the reaction BH3* + F* → BH2* + HF* on Mo(111)
functional: harmonic transition-state theory on rev-vdW-DF2
remark: this method missed its lab check on barriers
200 °C forward rate constant per site at unit coverages, log10(k/s⁻¹): -0.6
300 °C forward rate constant per site at unit coverages, log10(k/s⁻¹): 1.8
400 °C forward rate constant per site at unit coverages, log10(k/s⁻¹): 3.5
lg(k_rev/s⁻¹) at 300 °C, site-normalised, unit coverages: 12.2

the reaction Ru(dmbd)(CO)3* → Ru(dmbd)(CO)2* + CO* on Ru(0001) precovered with 7.5 O per nm², 1.59 nm² cell, dmbd: 2,3-dimethylbutadiene
functional: harmonic transition-state theory on RPBE//rev-vdW-DF2
remark: an adsorbed state may be short-lived; may be too fast, as any rise to the separated fragments isn't counted; the reactant is unbound in this method, so this means little
200 °C forward rate constant, log10(k/s⁻¹): 12.4
300 °C forward rate constant, log10(k/s⁻¹): 12.7
400 °C forward rate constant, log10(k/s⁻¹): 12.8

elementary step BHCl2* + * → BCl2* + H* on Rh(211)
functional: harmonic transition-state theory on RPBE//rev-vdW-DF2
200 °C forward rate constant, log10(k/s⁻¹): 12.4
300 °C forward rate constant, log10(k/s⁻¹): 12.6
400 °C forward rate constant, log10(k/s⁻¹): 12.7
lg(k_rev/s⁻¹) at 300 °C, site-normalised, unit coverages: 12.1
common logarithm of the reaction probability per molecule striking the surface from the gas at 300 °C: 0.0

surface reaction HCOOH_ads → HCO_ads + OH_ads over Ir(211)
functional: harmonic transition-state theory on RPBE//rev-vdW-DF2
200 °C forward rate constant, log10(k/s⁻¹): 4.6
300 °C forward rate constant, log10(k/s⁻¹): 5.9
400 °C forward rate constant, log10(k/s⁻¹): 6.8
lg(k_rev/s⁻¹) at 300 °C, site-normalised, unit coverages: -0.8
common logarithm of the reaction probability per molecule striking the surface from the gas at 300 °C: -6.8

dissociation of adsorbed SiH2F2 into SiHF2* and H* on Si-terminated C54 TiSi2(111)
functional: harmonic transition-state theory on r²SCAN+rVV10//rev-vdW-DF2
remark: the same calculation in rev-vdW-DF2 missed its lab check on barriers; the path may rise further; only an estimate, as no saddle converged
200 °C forward rate constant, log10(k/s⁻¹): 11.6
300 °C forward rate constant, log10(k/s⁻¹): 11.7
400 °C forward rate constant, log10(k/s⁻¹): 11.8
lg(k_rev/s⁻¹) at 300 °C, site-normalised, unit coverages: 9.3
common logarithm of the reaction probability per molecule striking the surface from the gas at 300 °C: -0.5

AlH3(N(CH3)3)(ads) → AlH2(N(CH3)3)(ads) + H(ads) on Cu(111)
functional: harmonic transition-state theory on optB88-vdW//rev-vdW-DF2
remark: the same calculation in rev-vdW-DF2 missed its lab check on barriers; it probably has a faster way to split
200 °C forward rate constant, log10(k/s⁻¹): 12.3
300 °C forward rate constant, log10(k/s⁻¹): 12.5
400 °C forward rate constant, log10(k/s⁻¹): 12.6
lg(k_rev/s⁻¹) at 300 °C, site-normalised, unit coverages: 11.6
common logarithm of the reaction probability per molecule striking the surface from the gas at 300 °C: 0.0

the reaction Mo(NH2)F5* → MoF5* + NH2* on Mo/N-terminated β-Mo2N(001)
functional: harmonic transition-state theory on optB88-vdW//rev-vdW-DF2
remark: the same calculation in rev-vdW-DF2 missed its lab check on barriers
200 °C forward rate constant, log10(k/s⁻¹): 8.6
300 °C forward rate constant, log10(k/s⁻¹): 9.2
400 °C forward rate constant, log10(k/s⁻¹): 9.6
lg(k_rev/s⁻¹) at 300 °C, site-normalised, unit coverages: -4.6

surface step MoCl4* + SiCl3* → MoCl3* + SiCl4* on the silicon-terminated (112) face of tetragonal MoSi2
functional: harmonic transition-state theory on rev-vdW-DF2
remark: this method missed its lab check on barriers; the surface itself rearranges; only an estimate, as no saddle converged
200 °C forward rate constant per site at unit coverages, log10(k/s⁻¹): -0.7
300 °C forward rate constant per site at unit coverages, log10(k/s⁻¹): 1.6
400 °C forward rate constant per site at unit coverages, log10(k/s⁻¹): 3.2
lg(k_rev/s⁻¹) at 300 °C, site-normalised, unit coverages: -4.1

bond-breaking step that turns adsorbed CH3C(CH)NCHCHN into adsorbed CH3C(C)NCHCHN plus hydrogen adatom on Al/Ni-terminated NiAl(110)
functional: harmonic transition-state theory on r²SCAN+rVV10//rev-vdW-DF2
remark: the same calculation in rev-vdW-DF2 missed its lab check on barriers
200 °C forward rate constant, log10(k/s⁻¹): 5.5
300 °C forward rate constant, log10(k/s⁻¹): 6.8
400 °C forward rate constant, log10(k/s⁻¹): 7.7
lg(k_rev/s⁻¹) at 300 °C, site-normalised, unit coverages: 7.1